Computed values

compound, symmetry, method, lightness (L*), a* (CIELAB colour), b* coordinate in CIELAB colour space, C*ab
Au₂SbSr, Cmcm, DFT (r2SCAN), 76, -2, -5, 5
Ag₄InSc₂, R3̄m, DFT (r2SCAN), 76, -2, 3, 3
LaP₄Ru₄, P4/mmm, DFT (r2SCAN), 74, -3, 2, 4
Hf2RuAu6, C2/m, DFT (r2SCAN), 77, 1, -2, 2
Cu₃YZn₂, Cmmm, DFT (r2SCAN), 86, 2, 24, 24
Cu₂HfSn, P6₃/mmc, DFT (r2SCAN), 78, 0.00, -3, 3
CaInRh₂, P4/mmm, DFT (r2SCAN), 78, 1, 6, 6
La2Ni3Si, Fmmm, DFT (r2SCAN), 81, 2, 5, 6